Simulation summary

According to DFT (r2SCAN), Rh4ZnAl3 [Im-3m] has a formation enthalpy of -1.03 eV per atom.
According to DFT (r2SCAN), V6NbTa3Ge2 [P3m1, #156] has a formation enthalpy of -0.28 eV per atom.